r2SCAN with HSE06 band edges predicts that a native O interstitial in β-K2CO3 in C2/c has a N_unpaired (q = 0) of 0.00, a N_unpaired (q = -1) of 1 and a N_unpaired (q = -2) of 0.00.

r2SCAN with HSE06 band edges gives Ga vacancy in Ba2InGaO5 in Imma a N_unpaired (q = +1) of 2, a N_unpaired (q = 0) of 1, a N_unpaired (q = -1) of 0.00, a N_unpaired (q = -2) of 1 and a N_unpaired (q = -3) of 0.00.

r2SCAN with HSE06 band edges predicts that a native N interstitial in AlGa3N4 in Cm has a N_unpaired (q = +2) of 1, a N_unpaired (q = +1) of 2, a N_unpaired (q = 0) of 1 and a N_unpaired (q = -1) of 0.00.

r2SCAN with HSE06 band edges predicts that Nb on Mo's site in Al2Mo3O12 in Pbcn (site 8d at 0.15 0.1 0.38) has a N_unpaired (q = +2) of 1, a N_unpaired (q = +1) of 0.00, a N_unpaired (q = 0) of 1 and a N_unpaired (q = -1) of 0.00.

r2SCAN with HSE06 band edges gives a N substitutional on O in rock-salt BaO in Fm-3m a N_unpaired (q = +3) of 2, a N_unpaired (q = +1) of 0.00, a N_unpaired (q = 0) of 1 and a N_unpaired (q = -1) of 0.00.

r2SCAN with HSE06 band edges gives a Ga substitutional on Ge in GeSe2O6 in Pa-3 a N_unpaired (q = +1) of 0.00, a N_unpaired (q = 0) of 1 and a N_unpaired (q = -1) of 0.00.

r2SCAN with HSE06 band edges gives a vacant Zn site in InZn2AgS4 in I-42m (remark: further charges may be stable) a N_unpaired (q = +2) of 0.00, a N_unpaired (q = 0) of 0.00, a N_unpaired (q = -1) of 1 and a N_unpaired (q = -2) of 0.00.

r2SCAN with HSE06 band edges predicts that a C substitutional on O in AuSbO3 in C2/m (on the 8j site with fractional coordinates 0.13, 0.19, 0.33) (remark: further charges may be stable; The perfect crystal gains by a distortion that a defect or a carrier set off in another calculation, so it is probably unstable at 0 K, and these numbers are for the undistorted form) has a N_unpaired (q = 0) of 0.00 and a N_unpaired (q = -1) of 1.